Computed values

Crystal  Symmetry  Case  Theory  Result
ordered MnS0.5Te0.5  P-6m2  [11-20]–[0001] shear strain: +2.4%  PET-OMat-S (machine-learned potential)  strain energy 0.940 meV/atom; σ_shear 0.648 GPa
Cs4SnS4  P-43m  +2.4% biaxial strain in the (001) plane  PBEsol  strain energy 3.242 meV/atom; average of the two in-plane principal stresses (tension taken as positive) 0.576 GPa
chalcopyrite AlCuS2  -  +2% [001] uniaxial strain, lateral dimensions fixed  PET-OMat-S+D3(BJ) (machine-learned potential)  strain energy 2.644 meV/atom; applied uniaxial stress (σ > 0 for tension) 2.325 GPa
LaO3Y  P3m1  under biaxial strain of -2.4% in the (0001) plane  PET-OMat-S (machine-learned potential)  strain energy 14.09 meV/atom; average of the two in-plane principal stresses (tension taken as positive) -6.288 GPa
O3PbTi  P4mm  under biaxial strain of +3.6% in the (001) plane  LDA  strain energy 24.71 meV/atom; average of the two in-plane principal stresses (tension taken as positive) 9.345 GPa
ordered Zr0.5Ti0.5O2  Cmmm  (100) in-plane biaxial strain of -2.4%, no out-of-plane cell relaxation  optB88-vdW  strain energy 24.96 meV/atom; average of the two in-plane principal stresses (tension taken as positive) -14.98 GPa
ordered Hf0.5Zr0.5SiO4  I-4m2  under biaxial strain of -0.8% in the (001) plane  PET-MAD-S 1.6 (machine-learned potential)  strain energy 1.809 meV/atom; average of the two in-plane principal stresses (tension taken as positive) -3.401 GPa
C2Hf2N3Ti3  R3m  under biaxial strain of -2.4% in the (0001) plane  PET-OMat-S (machine-learned potential)  strain energy 21.55 meV/atom; average of the two in-plane principal stresses (tension taken as positive) -13.69 GPa
HfTa2NbC4  I4/mmm  +2.25% biaxial strain in the (110) plane  PET-MAD-S 1.6 (machine-learned potential)  strain energy 17.53 meV/atom; average of the two in-plane principal stresses (tension taken as positive) 10.67 GPa
HT-clinoenstatite MgO3Si  -  under biaxial strain of -1% in the (010) plane  rigid-ion Morse (force field)  strain energy 1.550 meV/atom; average of the two in-plane principal stresses (tension taken as positive) -2.254 GPa
GaS2Tl  -  two-dimensional (2D) nanosheet, both in-plane lattice constants changed by -1%  LDA  strain energy 1.913 meV/atom; mean normal membrane stress (tension positive) -0.937 N/m
ordered Ba0.5Sr0.5O  R-3m  under biaxial strain of -4.5% in the (0001) plane  PBE  strain energy 40.31 meV/atom; average of the two in-plane principal stresses (tension taken as positive) -7.559 GPa
2H-CuInO2  P63/mmc  under biaxial strain of -2.4% in the (0001) plane  PBEsol  strain energy 10.62 meV/atom; average of the two in-plane principal stresses (tension taken as positive) -4.891 GPa
Pb2Sn4S3Se3  P2/m  +1.6% biaxial strain in the (001) plane  MACE-MPA-0 (machine-learned potential)  strain energy 2.288 meV/atom; average of the two in-plane principal stresses (tension taken as positive) 0.839 GPa
ordered Sn0.0625Ge0.5625Si0.375  P3m1  +1% [0001] uniaxial strain, lateral dimensions fixed  PBE  strain energy 0.999 meV/atom; applied uniaxial stress (σ > 0 for tension) 1.372 GPa
wurtzite AlN  -  uniaxially strained by +3% along [11-20]  PET-MAD-S 1.6 (machine-learned potential)  strain energy 9.216 meV/atom; applied uniaxial stress (σ > 0 for tension) 9.218 GPa